Calculations on EuGe2-type CaSi2 in P-3m1 with r2SCAN + SOC (remark: The undoped crystal's own electrons and holes change the coefficient by 10 μV/K or more up to 10²¹ per cm³ at 300 K, up to 10²¹ at 600 K and up to 10²¹ at 900 K, and the second set's often at heavier doping and lower temperature too. Those values, of which some even have their sign reversed, hang on the overlap, and on giving electrons and holes the same relaxation time. r2SCAN can close a real gap) yield a thermopower S (undoped, T = 300 K) of -11 μV K⁻¹, a thermopower S (undoped, T = 600 K) of -22 μV K⁻¹ and a thermopower S (undoped, T = 900 K) of -31 μV K⁻¹.

With r2SCAN + SOC, we obtain for Mg₂TaN₃ in C2/m, No. 12 a Seebeck coefficient α (undoped, direction of maximum σ, T = 900 K) of -436 μV K⁻¹, an intrinsic Seebeck coefficient along the second most conductive axis at 900 K of -523 μV K⁻¹ and a Seebeck coefficient S of the undoped material at 900 K along the principal axis of lowest conductivity of 20 μV K⁻¹.

With r2SCAN + SOC, we obtain for Cu₂CdGeTe₂S₂ in Fmm2, No. 42 (remark: The undoped crystal's own electrons and holes change the coefficient by 10 μV/K or more up to 10¹⁸ per cm³ at 300 K, up to 10¹⁹ at 600 K and up to 10²⁰ at 900 K, and the second set's often at heavier doping and lower temperature too. Those values, of which some even have their sign reversed, hang on the gap, and on giving electrons and holes the same relaxation time. r2SCAN usually makes a gap too narrow. HSE06 gives these bands a gap of 0.72 eV) a thermopower S (undoped, T = 300 K) of -174 μV K⁻¹, a thermopower S (undoped, T = 600 K) of -96 μV K⁻¹ and a thermopower S (undoped, T = 900 K) of -68 μV K⁻¹.

With HSE06 + SOC, we obtain for ZnGa₂Te₃S in P1, No. 1 a Seebeck coefficient α (undoped, direction of maximum σ, T = 900 K) of -349 μV K⁻¹, an intrinsic Seebeck coefficient along the second most conductive axis at 900 K of -404 μV K⁻¹ and a Seebeck coefficient S of the undoped material at 900 K along the principal axis of lowest conductivity of -682 μV K⁻¹.

Calculations on SrYCuTe2Se in Cmcm with HSE06 + SOC yield a thermopower S (undoped, T = 600 K) of -89 μV K⁻¹ and a thermopower S (undoped, T = 900 K) of -82 μV K⁻¹.

Calculations on FeAs₄ in C2/m, No. 12 with r2SCAN + SOC (remark: The undoped crystal's own electrons and holes change the coefficient by 10 μV/K or more up to 10¹⁸ per cm³ at 300 K, up to 10¹⁹ at 600 K and up to 10²⁰ at 900 K, and the second set's often at heavier doping and lower temperature too. Those values hang on the gap, and on giving electrons and holes the same relaxation time. r2SCAN usually makes a gap too narrow. HSE06 gives these bands a gap of 0.66 eV) yield a Seebeck coefficient α (undoped, direction of maximum σ, T = 300 K) of 336 μV K⁻¹, a Seebeck coefficient α (undoped, direction of maximum σ, T = 600 K) of 247 μV K⁻¹, a Seebeck coefficient α (undoped, direction of maximum σ, T = 900 K) of 178 μV K⁻¹, an intrinsic Seebeck coefficient along the second most conductive axis at 300 K of -167 μV K⁻¹, an intrinsic Seebeck coefficient along the second most conductive axis at 600 K of -166 μV K⁻¹ and an intrinsic Seebeck coefficient along the second most conductive axis at 900 K of -214 μV K⁻¹.

Calculations on ZnGeAs₂ in P4̄m2, No. 115 with r2SCAN + SOC (remark: The undoped crystal's own electrons and holes change the coefficient by 10 μV/K or more up to 10²⁰ per cm³ at 300 K, up to 10²⁰ at 600 K and up to 10²⁰ at 900 K, and the second set's often at heavier doping and lower temperature too. Those values, of which some even have their sign reversed, hang on the overlap, and on giving electrons and holes the same relaxation time. r2SCAN can close a real gap) yield an undoped a-axis Seebeck coefficient at 300 K of 0 μV K⁻¹, an undoped a-axis Seebeck coefficient at 600 K of -10 μV K⁻¹, an undoped a-axis Seebeck coefficient at 900 K of -18 μV K⁻¹, a thermoelectric power of the undoped crystal parallel to the c axis at 300 K of 0 μV K⁻¹, a thermoelectric power of the undoped crystal parallel to the c axis at 600 K of 0 μV K⁻¹ and a thermoelectric power of the undoped crystal parallel to the c axis at 900 K of 2 μV K⁻¹.

Calculations on Sr4SbAsO in I4mm with r2SCAN + SOC yield an undoped a-axis Seebeck coefficient at 900 K of -272 μV K⁻¹ and a thermoelectric power of the undoped crystal parallel to the c axis at 900 K of -657 μV K⁻¹.

With r2SCAN + SOC, we obtain for β-Ga₂Se₃ in Cc, No. 9 a Seebeck coefficient α (undoped, direction of maximum σ, T = 900 K) of -462 μV K⁻¹, an intrinsic Seebeck coefficient along the second most conductive axis at 900 K of -832 μV K⁻¹ and a Seebeck coefficient S of the undoped material at 900 K along the principal axis of lowest conductivity of -763 μV K⁻¹.

Calculations on BaP₂ in P2₁/c, No. 14 with r2SCAN + SOC (remark: The undoped crystal's own electrons and holes change the coefficient by 10 μV/K or more up to 10¹⁸ per cm³ at 600 K and up to 10¹⁹ at 900 K, and the second set's often at heavier doping and lower temperature too. Those values hang on the gap, and on giving electrons and holes the same relaxation time. r2SCAN usually makes a gap too narrow. HSE06 gives these bands a gap of 1.12 eV) yield a thermopower S (undoped, T = 600 K) of -248 μV K⁻¹ and a thermopower S (undoped, T = 900 K) of -179 μV K⁻¹.

Calculations on BiIn₃S₄ in Cc, No. 9 with r2SCAN + SOC (remark: The undoped crystal's own electrons and holes change the coefficient by 10 μV/K or more up to 10¹⁸ per cm³ at 600 K and up to 10¹⁹ at 900 K, and the second set's often at heavier doping and lower temperature too. Those values, of which some even have their sign reversed, hang on the gap, and on giving electrons and holes the same relaxation time. r2SCAN usually makes a gap too narrow. HSE06 gives these bands a gap of 1.05 eV) yield a Seebeck coefficient α (undoped, direction of maximum σ, T = 600 K) of -579 μV K⁻¹, a Seebeck coefficient α (undoped, direction of maximum σ, T = 900 K) of -420 μV K⁻¹, an intrinsic Seebeck coefficient along the second most conductive axis at 600 K of -495 μV K⁻¹, an intrinsic Seebeck coefficient along the second most conductive axis at 900 K of -380 μV K⁻¹, a Seebeck coefficient S of the undoped material at 600 K along the principal axis of lowest conductivity of -562 μV K⁻¹ and a Seebeck coefficient S of the undoped material at 900 K along the principal axis of lowest conductivity of -413 μV K⁻¹.

With HSE06 + SOC, we obtain for YAgSn in P63mc an undoped a-axis Seebeck coefficient at 300 K of -13 μV K⁻¹, an undoped a-axis Seebeck coefficient at 600 K of -22 μV K⁻¹, an undoped a-axis Seebeck coefficient at 900 K of -28 μV K⁻¹, a thermoelectric power of the undoped crystal parallel to the c axis at 300 K of -14 μV K⁻¹, a thermoelectric power of the undoped crystal parallel to the c axis at 600 K of -24 μV K⁻¹ and a thermoelectric power of the undoped crystal parallel to the c axis at 900 K of -28 μV K⁻¹.